Calculated properties

formula & symmetry & case & functional & N(E) within ~0.2 eV of EF [states/eV per atom] \\
\hline
Ti₆AuAs₂ & No. 189 & - & r²SCAN & 0.646 \\
Mg₂Ni₃As & No. 194 & (10-10) face, 12.9 Å thin film & HSEsol & 0.407 \\
Rh₃Cu & No. 166 & (11-20) face, 5.3 Å thin film & DFT-LDA & 1.909 \\
NiHfAs₂ & - & (001) slab, ≈13-Å-thick layer, indices in the ordered crystal's lattice basis & DFT-LDA & 0.589 \\